Within r²SCAN+rVV10//rev-vdW-DF2, the dissociation of adsorbed SiH4 into adsorbed SiH3 and H on (CH3)3CN-precovered Mo(110) (2.9 (CH3)3CN per nm²) (A = 1.75 nm²) (remark: the same calculation in rev-vdW-DF2 missed its lab check on clean surfaces' barriers; the clean surface's cell may differ in width; the clean surface's value is doubtful) is found to have a transition-state energy relative to that on the clean surface, both referenced to the gas phase of 0.29 eV. Within r²SCAN+rVV10//rev-vdW-DF2, the dissociation of adsorbed Ir(C2H4) into adsorbed Ir and adsorbed C2H4 on the Ir(111) surface at an initial iodine coverage of 3.9 atoms/nm² (A = 1.03 nm²) (remark: the same calculation in rev-vdW-DF2 missed its lab check on clean surfaces' barriers; the clean surface was searched harder than the layer; DFT didn't follow the whole path) is found to have a transition-state energy relative to that on the clean surface, both referenced to the gas phase of 0.29 eV. Within optB88-vdW//rev-vdW-DF2, the reaction Ru(cymene)(chd)* + O* → Ru(cyclo[C(CH(CH2)(CH3))CHCHC(CH3)CHCH])(chd)* + OH* on Ru(10-15) precovered with 5.9 O per nm² (1.69 nm² cell, chd: 1,3-cyclohexadiene, cymene: p-cymene) (remark: the same calculation in rev-vdW-DF2 missed its lab check on clean surfaces' barriers; the layer rearranges into a higher form than its reference, and a lower one may exist; the search may have missed a lower arrangement of the layer; the clean surface's cell may differ in width) is found to have a transition-state energy relative to that on the clean surface, both referenced to the gas phase of 2.69 eV. the reaction SiH* → H* + Si* on Rh(111) precovered with 7.0 SiCl per nm² (1.01 nm² cell) was studied in optB88-vdW//rev-vdW-DF2 (remark: the same calculation in rev-vdW-DF2 missed its lab check on clean surfaces' barriers; the barrier may be too high, as the path starts above the reactants' lowest state; the layer rearranges into a higher form than its reference, and a lower one may exist; the clean surface's value is doubtful), where its transition-state energy relative to that on the clean surface, both referenced to the gas phase equals 0.52 eV. Within optB88-vdW//rev-vdW-DF2, the reaction SiH4* → SiH3* + H* on Si-terminated C54-TiSi2(111) precovered with 8.8 Br per nm² (1.36 nm² cell) (remark: the same calculation in rev-vdW-DF2 missed its lab check on clean surfaces' barriers; the layer has a lower arrangement that the search missed; the barrier may be too high, as the path starts above the reactants' lowest state; the surface itself rearranges; counts from the reactant's rearranged layer; the top may be too high, as its layer is in a higher form than the reactant's; the search may have missed a lower arrangement of the layer; may include a further rebuilding of the surface; the layer is metastable; the clean surface's value is doubtful) is found to have a transition-state energy relative to that on the clean surface, both referenced to the gas phase of 1.46 eV. the reaction Mo(N(CH3)2)4* → Mo(N(CH3)2)3* + N(CH3)2* on Si-terminated tetragonal MoSi2(112) precovered with 6.1 Cl per nm² (A = 1.65 nm²) was studied in RPBE//rev-vdW-DF2 (remark: the surface itself rearranges; the layer rearranges into a higher form than its reference, and a lower one may exist; the search may have missed a lower arrangement of the layer; may include a further rebuilding of the surface; the clean surface's value is doubtful; it binds differently on the clean surface), where its transition-state energy relative to that on the clean surface, both referenced to the gas phase equals 3.85 eV.